Crystal, Space group, Theory, Remark, Result
RbTlF₄, "Pbcm, No. 57", r2SCAN, has imaginary modes, maximum imaginary frequency in the phonon spectrum (given as negative) -21 1/cm; largest phonon frequency in the Brillouin zone 533 1/cm; highest LO phonon frequency at Γ 533 1/cm
La3Ta2N5S2, I4/mmm, r2SCAN, has imaginary modes, maximum imaginary frequency in the phonon spectrum (given as negative) -149 1/cm; largest phonon frequency in the Brillouin zone 979 1/cm; highest LO phonon frequency at Γ 979 1/cm
TiGe2F8, C2/m, r²SCAN+U+rVV10, has imaginary modes, maximum imaginary frequency in the phonon spectrum (given as negative) -104 1/cm; largest phonon frequency in the Brillouin zone 669 1/cm; highest LO phonon frequency at Γ 669 1/cm
Ba₃LaO₄, "Pmn2₁, No. 31", r2SCAN, has imaginary modes, maximum imaginary frequency in the phonon spectrum (given as negative) -41 1/cm
K₅AuP₂, "P6₃/mmc, No. 194", r²SCAN+rVV10, has imaginary modes, maximum imaginary frequency in the phonon spectrum (given as negative) -14 1/cm; largest phonon frequency in the Brillouin zone 326 1/cm
MgCd(AsO₄)F, "C2/c, No. 15", r2SCAN, has imaginary modes, maximum imaginary frequency in the phonon spectrum (given as negative) -21 1/cm; largest phonon frequency in the Brillouin zone 891 1/cm; highest LO phonon frequency at Γ 891 1/cm
InAsS₃, "Cmc2₁, No. 36", r²SCAN+rVV10, has imaginary modes, maximum imaginary frequency in the phonon spectrum (given as negative) -14 1/cm; largest phonon frequency in the Brillouin zone 357 1/cm; highest LO phonon frequency at Γ 357 1/cm
BaLaMnSe₃, "Cmcm, No. 63", r²SCAN+rVV10, has imaginary modes, maximum imaginary frequency in the phonon spectrum (given as negative) -26 1/cm; largest phonon frequency in the Brillouin zone 226 1/cm
CaNiTi2O6, C2/c, r²SCAN+U, has imaginary modes, maximum imaginary frequency in the phonon spectrum (given as negative) -19 1/cm; largest phonon frequency in the Brillouin zone 871 1/cm; highest LO phonon frequency at Γ 871 1/cm
pyrochlore Er₂V₂O₇, -, r²SCAN+U, has imaginary modes, maximum imaginary frequency in the phonon spectrum (given as negative) -69 1/cm; largest phonon frequency in the Brillouin zone 780 1/cm
Ag₂HgGeSe₂S₂, "C2, No. 5", r²SCAN+rVV10, has imaginary modes, maximum imaginary frequency in the phonon spectrum (given as negative) -8 1/cm; largest phonon frequency in the Brillouin zone 394 1/cm; highest LO phonon frequency at Γ 394 1/cm
YAgSnSe₃, "Cmcm, No. 63", r2SCAN, has imaginary modes, maximum imaginary frequency in the phonon spectrum (given as negative) -68 1/cm; largest phonon frequency in the Brillouin zone 214 1/cm; highest LO phonon frequency at Γ 214 1/cm
Mg₃Sn(CO₃)₄, "R32, No. 155", r2SCAN, has imaginary modes, maximum imaginary frequency in the phonon spectrum (given as negative) -63 1/cm; largest phonon frequency in the Brillouin zone 1604 1/cm; highest LO phonon frequency at Γ 1604 1/cm
KSbF₆ (potassium hexafluoroantimonate(V)), "P4₂/mcm, No. 132", r2SCAN, has imaginary modes, maximum imaginary frequency in the phonon spectrum (given as negative) -28 1/cm; largest phonon frequency in the Brillouin zone 687 1/cm; highest LO phonon frequency at Γ 687 1/cm
SnSe₅, "C2/m, No. 12", r²SCAN+rVV10, has imaginary modes, maximum imaginary frequency in the phonon spectrum (given as negative) -48 1/cm; largest phonon frequency in the Brillouin zone 270 1/cm; highest LO phonon frequency at Γ 270 1/cm
weberite (Na₂MgAlF₇), -, r2SCAN, has imaginary modes, maximum imaginary frequency in the phonon spectrum (given as negative) -17 1/cm; largest phonon frequency in the Brillouin zone 727 1/cm; highest LO phonon frequency at Γ 727 1/cm
Na₈CeSi₆O₁₈, "R3̄m, No. 166", r2SCAN, has imaginary modes, maximum imaginary frequency in the phonon spectrum (given as negative) -117 1/cm; largest phonon frequency in the Brillouin zone 1182 1/cm; highest LO phonon frequency at Γ 1182 1/cm
AgCuAlF₆, "P3̄1c, No. 163", r2SCAN, has imaginary modes, maximum imaginary frequency in the phonon spectrum (given as negative) -56 1/cm; largest phonon frequency in the Brillouin zone 660 1/cm; highest LO phonon frequency at Γ 660 1/cm
CaCrOTe2, C2/m, r2SCAN, has imaginary modes, maximum imaginary frequency in the phonon spectrum (given as negative) -20 1/cm; largest phonon frequency in the Brillouin zone 548 1/cm
Ga₃BN₄, "Cm, No. 8", r2SCAN, has imaginary modes, maximum imaginary frequency in the phonon spectrum (given as negative) -214 1/cm; largest phonon frequency in the Brillouin zone 954 1/cm; highest LO phonon frequency at Γ 954 1/cm
W₂MoTe₄Se₂, "P3m1, No. 156", r²SCAN+rVV10, has imaginary modes, maximum imaginary frequency in the phonon spectrum (given as negative) -8 1/cm; largest phonon frequency in the Brillouin zone 296 1/cm
Bi3Mg2Nb3O14, R-3m, r2SCAN, has imaginary modes, maximum imaginary frequency in the phonon spectrum (given as negative) -190 1/cm; largest phonon frequency in the Brillouin zone 866 1/cm
BaSmCuS₃, "Cmcm, No. 63", r2SCAN, has imaginary modes, maximum imaginary frequency in the phonon spectrum (given as negative) -11 1/cm; largest phonon frequency in the Brillouin zone 320 1/cm
Sn₆Se₅S, "C2/m, No. 12", r²SCAN+rVV10, has imaginary modes, maximum imaginary frequency in the phonon spectrum (given as negative) -54 1/cm
Ba₂CuSbO₆, "I4/mmm, No. 139", r2SCAN, has imaginary modes, maximum imaginary frequency in the phonon spectrum (given as negative) -35 1/cm
Li₅V₂N₅, "C2/m, No. 12", r2SCAN, has imaginary modes, maximum imaginary frequency in the phonon spectrum (given as negative) -70 1/cm; largest phonon frequency in the Brillouin zone 1004 1/cm; highest LO phonon frequency at Γ 1004 1/cm
TbZrSb, "I4/mmm, No. 139", r²SCAN+rVV10, has imaginary modes, maximum imaginary frequency in the phonon spectrum (given as negative) -10 1/cm; largest phonon frequency in the Brillouin zone 221 1/cm
Ca₂VN₃, "Cmce, No. 64", r2SCAN, has imaginary modes, maximum imaginary frequency in the phonon spectrum (given as negative) -82 1/cm; largest phonon frequency in the Brillouin zone 997 1/cm
NaBaScSi2O7, P21/m, r2SCAN, has imaginary modes, maximum imaginary frequency in the phonon spectrum (given as negative) -32 1/cm; largest phonon frequency in the Brillouin zone 1103 1/cm; highest LO phonon frequency at Γ 1103 1/cm
Ta₂MoSeS₅, "Cm, No. 8", r²SCAN+rVV10, has imaginary modes, maximum imaginary frequency in the phonon spectrum (given as negative) -79 1/cm; largest phonon frequency in the Brillouin zone 395 1/cm
FeH₁₀C₈O₁₂, "P1̄, No. 2", r²SCAN+U+rVV10, has imaginary modes, maximum imaginary frequency in the phonon spectrum (given as negative) -719 1/cm; largest phonon frequency in the Brillouin zone 3499 1/cm; highest LO phonon frequency at Γ 3499 1/cm
Ba₂TiSeS₃, "Immm, No. 71", r²SCAN+rVV10, has imaginary modes, maximum imaginary frequency in the phonon spectrum (given as negative) -110 1/cm